DFT results

tetragonal CaCuO2 (space group P4/mmm, no. 123) was studied in r2SCAN+U+rVV10, where its shear modulus G equals 77 GPa and its Young's modulus equals 196 GPa.

rhombohedral Y2Al2C3 (space group R-3m, no. 166) (temperature: 600, bands: hse06, doping: 20) was studied in r2SCAN's bands fitted to HSE06's (with spin-orbit coupling), where its bandgap of the input band structure (HSE06 with spin-orbit coupling, negative if the bands overlap) equals 0.24 eV.

Within strained cells' levels (r2SCAN, without spin-orbit coupling), tetragonal V2O5 (space group P4/n, no. 85) (temperature: 900, bands: hse06, carriers: electrons, doping: 19) is found to have an electron deformation potential of 1.4 eV.

Within r2SCAN, harmonic, tetragonal Fe2Co7Al2B8 (space group I-4m2, no. 119) is found to have an ω_max (r2SCAN) of 849 cm⁻¹, a lowest wavenumber of the cell-doubling phonons calculated with r2SCAN (negative if imaginary) of 38 cm⁻¹, a r2SCAN ratio of the top to the bottom of the first phonon gap (1 if gapless) of 1.03 and a volumetric lattice heat capacity C_V/V at 298 K from r2SCAN harmonic phonons of 3.59 MJ/(m³·K).

Within r2SCAN+U, tetragonal Mg30ZnCrO32 (space group P4/mmm, no. 123) is found to have a cell volume per atom of 9.4 A^3/atom.

The (110) face of orthorhombic FeSn2SbO8 (space group Immm, no. 71) was studied in r2SCAN+U, where its γ_surf equals 1.38 J/m².

Within r2SCAN+U, NaVO3 (space group Amm2) (remark: without LO-TO splitting) is found to have an ω_max(Γ) of 848 cm⁻¹.

trigonal ZnInON (space group P3m1, no. 156) was studied in HSE06, where its calculated minimum direct band gap equals 1.10 eV, its calculated band gap in the presence of spin-orbit coupling equals 1.09 eV, its density ρ equals 6.28 g/cm3 and its energy above the convex hull of competing phases equals 94 meV atom⁻¹.

Aurivillius-phase CaBi4Ti4O15 (space group Cmc21, no. 36) was studied in HSE06, where its calculated minimum direct band gap equals 4.08 eV, its calculated band gap in the presence of spin-orbit coupling equals 3.59 eV, its density ρ equals 7.17 g/cm3 and its energy above the convex hull of competing phases equals 1 meV atom⁻¹. Measurements on it find a band gap of 3.36 eV.

tetragonal Mg3Ta3W2Au4 (space group P4/mmm, no. 123) was studied in r2SCAN, where its density ρ equals 14.11 g/cm3, its energy above the convex hull of competing phases equals 48 meV atom⁻¹, its cohesive energy equals 5.21 eV per atom and its Fermi-level density of states equals 0.53 per eV per atom.

Within a learned potential, quasi-harmonic to first order, on a structure that the potential relaxed and DFT didn't, cubic La4PdGa6Al6 (space group Im-3m, no. 229) is found to have a linear thermal expansion coefficient α_c at room temperature calculated with a machine learning interatomic potential of 13.5 ppm/°C.

orthorhombic Cu3GeS4 (space group Pmn21, no. 31) was studied in r2SCAN+rVV10, where its magnetization M equals 0.00 μB/atom.

BeCdZn2P4 (space group P21) was studied in r2SCAN, where its shear modulus G equals 52 GPa and its Young's modulus equals 129 GPa.

monoclinic Ba2SmMoO6 (space group C2/m, no. 12) was studied in r2SCAN+U (remark: 4f moments left out), where its magnetization M equals 0.00 μB/atom.

trigonal Ti2O2N (space group P-3m1, no. 164) was studied in r2SCAN, where its cell volume per atom equals 10.8 A^3/atom.

hexagonal SrC6F (space group P63/mmc, no. 194) was studied in r2SCAN, where its r2SCAN square-wire resistivity ρ (w = 8 nm, T = 300 K) equals 14.0 μΩ cm.

trigonal Mo2Si2O7 (space group P-31m, no. 162) was studied in r2SCANh, where its formation enthalpy equals -2.50 eV per atom.

hexagonal Ru3Ir (space group P63/mmc, no. 194) was studied in r2SCAN, where its shear modulus G equals 199 GPa and its Young's modulus equals 503 GPa.

Within r2SCAN, the (101) face of monoclinic Ti2Mo2C3 (space group C2/m, no. 12) is found to have a work function of 4.10 eV.

Re4Os2Ir (space group P63/mmc) was studied in r2SCAN, with independent particles, where its film k at 365 nm equals 3.93 and its film refractive index at 365 nm equals 4.06.

CaGe2As2 (space group R-3m) was studied in r2SCAN+rVV10, where its magnetization M equals 0.00 μB/atom.

Within r2SCAN+D4, Sc2HfH6 (space group P-3m1) is found to have a magnetization M of 0.00 μB/atom.

Within HSE06, monoclinic SmBiAl2Mo2O12 (space group P21, no. 4) (temperature: 300) is found to have a maximum directional lattice thermal conductivity κ_lat at room temperature (BTE with HSE06 force constants) of 2.83 W/(m·K), a HSE06-BTE average κ_lat at room temperature with no isotope scattering of 2.38 W/(m·K), a relative contribution of four-phonon processes to the scattering of heat-carrying modes at room temperature, from the Boltzmann transport equation with HSE06 of 12.4 %, a phonon MFP at 50% of cumulative κ_L at room temperature from the HSE06 Boltzmann transport equation of 11.8 nm, a BTE-calculated a-axis lattice thermal conductivity κ_L at room temperature at the HSE06 level of 2.45 W/(m·K) and a b-axis lattice thermal conductivity at room temperature (HSE06, phonon BTE) of 2.83 W/(m·K).

Within r2SCAN, NaSb (space group Pnma) is found to have a formation enthalpy of -0.41 eV per atom. When NaSb (monoclinic, P21/c) is measured, the formation enthalpy is -15.8 kcal/mol (298 K).